tetragonal AlPt₂Co₃ (P4/mmm, No. 123), (101)-oriented surface, 10.4 Å film / r²SCAN / net moment 1.00 μB/atom
ZrCrTa2C4 (C2/m) / r2SCAN+rVV10 / computed band gap 0.00 eV